Computed values

r2SCAN+rVV10 gives the (10-11) surface of Sr5As3H in P63/mcm (outermost layer a half-occupied layer of Sr2H, subsurface As) a surface energy γ of 0.8 J m-2.

r2SCAN+rVV10 gives the (1 0 1) surface of mercury beryllium telluride HgBeTe2 in I-42d (outermost layer a half-occupied layer of Te, subsurface Hg) a surface energy γ of 0.6 J m-2.

r2SCAN+rVV10 gives the (100) surface of Ca2Sb2S5 in P21/c (ending in S over Ca) a surface energy γ of 0.4 J m-2.

r²SCAN gives the (1 0 1) surface of calcium lanthanum oxide CaLa2O4 in Pnma (outermost layer LaO, subsurface Ca) a surface energy γ of 1.1 J m-2.

r²SCAN predicts that the (01-11) surface of La2O2Se in P-3m1 (outermost layer O, subsurface La) has a surface energy γ of 0.6 J m-2.

r²SCAN gives the (0001) surface of CaAg2C2O6 in R-3 (outermost layer Ag, subsurface CO3) a surface energy γ of 0.2 J m-2.

r2SCAN+rVV10 predicts that the (0 0 1) surface of CsSeCN in Pnma (outermost layer Se, subsurface Cs) has a surface energy γ of 0.2 J m-2.

r²SCAN predicts that the (1 0 1) surface of alpha-Ir2CeSi2 (outermost layer Si, subsurface Ir) has a surface energy γ of 1.9 J m-2.

r2SCAN+rVV10 gives the (10-11) surface of scandium bismuth antimonide Sc2BiSb in P63/mmc (outermost layer a half-occupied layer of Sb, subsurface Bi) a surface energy γ of 1.1 J m-2.

r²SCAN predicts that the (2 1 1) surface of CuAl2-type NiTa2 (outermost layer Ni, subsurface Ta) has a surface energy γ of 2.8 J m-2.

r²SCAN gives the (0 1 0) surface of beta-Ga2Se3 in Cc (outermost layer Se, subsurface GaSe) a surface energy γ of 0.4 J m-2.

r²SCAN gives the (01-12) surface of ScGa(BO3)2 in R-3 (ending in BO over 2 O) a surface energy γ of 1.2 J m-2.

r2SCAN+U predicts that the (010) surface of Y2CuFeO6 in P21/c (ending in 2 O over Y) has a surface energy γ of 1.4 J m-2.

r²SCAN gives the (0001) surface of CaHf4S8 in R-3m (ending in half a plane of Ca over 4 S) a surface energy γ of 0.4 J m-2.

r2SCAN+rVV10 gives the (0 1 0) surface of C10H12Co2N2O10 in P21/c (outermost layer a half-occupied layer of H, subsurface a half-occupied layer of CN, a half-occupied layer of CH, a half-occupied layer of CH, H, a half-occupied layer of CN, H, C, O, O, a half-occupied layer of H and C) a surface energy γ of 0.2 J m-2.

r²SCAN gives the (1 0 1) surface of lanthanum iron germanide LaFe2Ge2 in I4/mmm (outermost layer Ge, subsurface Fe) a surface energy γ of 1.2 J m-2.

r²SCAN predicts that the (0 1 0) surface of PtGeSe in Pca21 (outermost layer Se, subsurface Pt) has a surface energy γ of 0.7 J m-2.

r²SCAN gives the (1 0 0) surface of NaSbF6 in Fm-3m (outermost layer F, subsurface NaSbF4) a surface energy γ of 0.1 J m-2.

r²SCAN gives the (1 1 0) surface of Nd-Ni-In compound Nd2Ni2In in P4/mbm (outermost layer a half-occupied layer of In, subsurface Nd) a surface energy γ of 1.3 J m-2.

r²SCAN gives the (0 0 1) surface of rhodium molybdenum oxide Rh2MoO6 in P42/mnm (outermost layer a half-occupied layer of MoO2, subsurface 2 O) a surface energy γ of 1.7 J m-2.

r²SCAN gives the (1 0 0) surface of FeCaPN in P4/nmm (outermost layer FeCaPN, subsurface FeCaPN) a surface energy γ of 1.7 J m-2.

r²SCAN predicts that the (0 0 1) surface of Sr-Zn-In compound Sr4ZnIn3 in P4/mmm (outermost layer a half-occupied layer of Zn, subsurface Sr) has a surface energy γ of 0.8 J m-2.

r²SCAN predicts that the (0 0 1) surface of Zr-In compound ZrIn2 in I41/amd (outermost layer In, subsurface Zr) has a surface energy γ of 1.1 J m-2.

r²SCAN gives the (1 0 0) surface of AgSnO5As in C2/c (outermost layer O, subsurface O and AgSnOAs) a surface energy γ of 0.6 J m-2.